Within r²SCAN, ScZnAu<sub>4</sub> (No. 65) is found to have a density of states N(E) averaged over approximately E<sub>F</sub> ± 0.2 eV of 0.446 states/eV per atom, a free-carrier plasma energy averaged over all directions of 5.782 eV and a direction-averaged resistivity scaling figure of merit (ρ<sub>0λ</sub>) of 11.20 10⁻¹⁶ Ω m².
D019 WCo3 (P63/mmc) (-3% biaxial strain in the (0001) plane) was studied in r²SCAN+rVV10, where its density of states N(E) averaged over approximately E<sub>F</sub> ± 0.2 eV equals 0.577 states/eV per atom, its spin polarisation near the Fermi level equals 12.32 %, its largest local magnetic moment (spin contribution) equals 0.718 Bohr magnetons, its energy relative to the unstrained structure equals 45.85 meV per atom and its direction-averaged in-plane stress σ<sub>ip</sub> (positive for tension) equals -23.32 GPa.
Sr<sub>2</sub>CdSn<sub>3</sub> (No. 8) was studied in PBEsol, where its density of states N(E) averaged over approximately E<sub>F</sub> ± 0.2 eV equals 0.401 states/eV per atom, its modulus of rigidity (Hill average) equals 16.38 GPa, its VRH Young's modulus equals 43.30 GPa, its free-carrier plasma energy averaged over all directions equals 2.645 eV, its direction-averaged resistivity scaling figure of merit (ρ<sub>0λ</sub>) equals 34.94 10⁻¹⁶ Ω m² and its ν<sub>VRH</sub> equals 0.321.
Within PBEsol, Sr2PdAg (P4/mmm) is found to have a density of states N(E) averaged over approximately E<sub>F</sub> ± 0.2 eV of 0.494 states/eV per atom, a mean Fermi velocity ⟨v<sub>F</sub>⟩ of 5.732 10⁵ m/s, a modulus of rigidity (Hill average) of 18.67 GPa, a VRH Young's modulus of 48.36 GPa, an elastic stiffness c11 of 66.05 GPa and an elastic stiffness c12 of 26.77 GPa.
Within PBEsol, BaCaAu<sub>2</sub>Ag<sub>2</sub> (No. 164) (at 4 GPa) is found to have a density of states N(E) averaged over approximately E<sub>F</sub> ± 0.2 eV of 0.305 states/eV per atom.
Within rVV10, MgSn (No. 221) is found to have a density of states N(E) averaged over approximately E<sub>F</sub> ± 0.2 eV of 0.481 states/eV per atom.
WMoIrAl (Pmmm) was studied in TM, where its density of states N(E) averaged over approximately E<sub>F</sub> ± 0.2 eV equals 0.469 states/eV per atom.
Within LAK, Sb<sub>4</sub>GaNAs<sub>4</sub> (No. 82) (on the lattice of In4GaNAs4) is found to have a density of states N(E) averaged over approximately E<sub>F</sub> ± 0.2 eV of 0.354 states/eV per atom.